First-principles data

Within HSE06 with spin-orbit coupling where it matters, over all directions, scheelite-type BaWO4 (space group I4_1/a) is found to have an electron effective mass of 2.28 mₑ.
InAl2N3 (space group Cmc2_1) was studied in G0W0 with the Wannier-Mott model (from r2SCAN) (remark: with the binding by the Wannier-Mott model), where its calculated optical gap E_opt from G_0W_0 plus the Bethe-Salpeter equation equals 3.81 eV and its lowest zero-momentum exciton energy EX (G0W0/BSE) equals 3.81 eV.
Ti3SnO8 (space group P2/m) was studied in DD-r2SCANH with spin-orbit coupling, where its calculated band gap equals 3.7 eV.
Mg2HgCdSe4 (space group Pmn21) was studied in r2SCAN+rVV10, where its E_form equals -1.0 eV per atom.